## Y₆CuBi₂ in P31m, neutral Bi self-interstitial (Biᵢ), supercell of 27 atoms
DFT-LDA results
DOS within ~0.4 eV of EF: 1.198 states/eV per atom
net μ_spin per cell: 0.000 Bohr magnetons
max. atomic spin moment ms: 0.000 Bohr magnetons

## Ta₂Mo₃CrC₆ in P3m1
DFT (PBEsol) results
DOS within ~0.4 eV of EF: 0.439 states/eV per atom

## B2 CoAl, Sc on the Al site (Sc_Al), 1 out of 16
DFT (PBEsol) results
DOS within ~0.4 eV of EF: 0.493 states/eV per atom

## Ti₆IrGe₂ in P6̄2m
r2SCAN+D3(BJ) results
DOS within ~0.4 eV of EF: 0.935 states/eV per atom

## HfN in P63/mmc
HSEsol results
DOS within ~0.4 eV of EF: 0.200 states/eV per atom

## C40 TaSi2 in P6422, Na substituting for Si, 5.56% Na
HISS results
DOS within ~0.4 eV of EF: 0.215 states/eV per atom

## YFeGe₂ in R3̄m, neutral Y vacancy (V_Y), supercell of 32 atoms
r2SCAN meta-GGA results
remark: not the ground state
DOS within ~0.4 eV of EF: 0.505 states/eV per atom
spin polarisation in the vicinity of the Fermi level: -45.95 %
max. atomic spin moment ms: 2.741 Bohr magnetons

## Mg₃YRhNi₇ in R3m
HSE06 hybrid DFT results
DOS within ~0.4 eV of EF: 0.608 states/eV per atom

## PdSnTe₄ in P2/m, neutral Te vacancy (V_Te) (6-fold site), supercell of 24 atoms
MS0 results
DOS within ~0.4 eV of EF: 0.453 states/eV per atom

## SrNi₂Zn₃ in P6/mmm, Fe on the Ni site (Fe_Ni), 1 out of 12
HSE12s results
DOS within ~0.4 eV of EF: 0.401 states/eV per atom
spin polarisation in the vicinity of the Fermi level: 0.54 %
net μ_spin per cell: 2.736 Bohr magnetons
max. atomic spin moment ms: 3.210 Bohr magnetons

## ZrTaSe₂Te₂ in P3̄m1, Nb on the Ta site (Nb_Ta), 14.3% Nb substitution
r2SCAN+D3(BJ) results
remark: doubtful: the cells may differ in a second way, such as a distortion that only some of them made, so their differences needn't come from the stated change
DOS within ~0.4 eV of EF: 0.382 states/eV per atom

## Sc₃Ru₂Ni in P4/mmm, Mn on the Ni site (Mn_Ni), 1 out of 4
HSE06 hybrid DFT results
DOS within ~0.4 eV of EF: 0.365 states/eV per atom
spin polarisation in the vicinity of the Fermi level: -4.18 %
net μ_spin per cell: 3.782 Bohr magnetons
max. atomic spin moment ms: 4.148 Bohr magnetons

## Zr₄PtGa₃ in Pmm2, neutral Ga self-interstitial (Gaᵢ), supercell of 32 atoms
HSE06 hybrid DFT results
DOS within ~0.4 eV of EF: 0.474 states/eV per atom

## hexagonal MnCoGe, Fe on the Mn site (Fe_Mn), 25% Fe substitution
BEEF-vdW results
DOS within ~0.4 eV of EF: 0.828 states/eV per atom
spin polarisation in the vicinity of the Fermi level: -23.98 %
net μ_spin per cell: 12.99 Bohr magnetons
max. atomic spin moment ms: 3.053 Bohr magnetons

## LaMn2BSi2 in P4/mmm, C substituting for B, 1 in 4
r2SCAN meta-GGA results
remark: doubtful: the cells may be in different spin or electronic states, so their differences needn't come from the stated change
DOS within ~0.4 eV of EF: 0.474 states/eV per atom
spin polarisation in the vicinity of the Fermi level: 12.06 %
net μ_spin per cell: 7.85 Bohr magnetons
max. atomic spin moment ms: 1.238 Bohr magnetons

## BaSr₂Cu in R3m, Sc on the Sr site (Sc_Sr) (site 1 of 2), 1 out of 14
HSEsol results
DOS within ~0.4 eV of EF: 0.902 states/eV per atom

## SnPt₂S₂Se₄ in C2/m, neutral Pt-on-Se antisite (Pt_Se) (next to 3 Pt), supercell of 27 atoms
rVV10 results
remark: doubtful: the average over energy may be far from the value at the Fermi level itself, and can even change the other way
DOS within ~0.4 eV of EF: 0.135 states/eV per atom

## Ru₄Ir₄Co in I4/mmm, neutral Ir vacancy (V_Ir), supercell of 27 atoms
r2SCAN meta-GGA results
DOS within ~0.4 eV of EF: 0.960 states/eV per atom
spin polarisation in the vicinity of the Fermi level: -6.18 %
net μ_spin per cell: 3.987 Bohr magnetons
max. atomic spin moment ms: 1.820 Bohr magnetons

## La3NiIn5 in P31m
rVV10 results
DOS within ~0.4 eV of EF: 0.622 states/eV per atom

## Sr₃Zn₂Sn₄ in C2/m, Al on the Sn site (Al_Sn) (3-fold site), 1 out of 12
DFT (PBEsol) results
DOS within ~0.4 eV of EF: 0.331 states/eV per atom

## NbSe₂ in P6₃/mmc
DFT-LDA results
DOS within ~0.4 eV of EF: 0.634 states/eV per atom

## Zn2Ga in I4/mmm, In substituting for Ga, 1 in 9
r2SCAN meta-GGA results
DOS within ~0.4 eV of EF: 0.236 states/eV per atom

## SrYGa in P4/nmm, neutral Sr vacancy, 24-atom cell
r2SCAN meta-GGA results
DOS within ~0.4 eV of EF: 0.803 states/eV per atom

## Ti3NiS6 in P-31c, Hf substituting for Ti (site 2 of 2), 1 in 12
HSE06 hybrid DFT results
DOS within ~0.4 eV of EF: 0.287 states/eV per atom

## SrMgNiGa in R3m, neutral Ga-on-Ni antisite (Ga_Ni), supercell of 32 atoms
HSE06 hybrid DFT results
DOS within ~0.4 eV of EF: 0.473 states/eV per atom

## ScMnPb in P4/nmm
r2SCAN+rVV10 results
DOS within ~0.4 eV of EF: 0.473 states/eV per atom
spin polarisation in the vicinity of the Fermi level: -40.27 %
max. atomic spin moment ms: 4.130 Bohr magnetons

## NbV₇B₈ in C2
HSE12s results
DOS within ~0.4 eV of EF: 0.270 states/eV per atom

## TaSn₂S₂Se₄ in P3m1, Cl on the S site (Cl_S) (next to 3 Ta), 1 out of 8
r2SCAN+D3(BJ) results
remark: doubtful: the average over energy may be far from the value at the Fermi level itself, and can even change the other way
DOS within ~0.4 eV of EF: 0.197 states/eV per atom

## CaCu₂O₃ in Pmmn
BEEF-vdW results
DOS within ~0.4 eV of EF: 0.287 states/eV per atom

## La₄PAsSb₂ in P2/m, Te on the Sb site (Te_Sb) (site 2 of 2), 1 out of 8
DFT (PBEsol) results
DOS within ~0.4 eV of EF: 0.199 states/eV per atom

## ZrPdGe in Cmc2₁
HSE06 hybrid DFT results
DOS within ~0.4 eV of EF: 0.215 states/eV per atom

## B1 InP, Pt on the In site (Pt_In), 1 out of 16
HSE06 hybrid DFT results
DOS within ~0.4 eV of EF: 0.345 states/eV per atom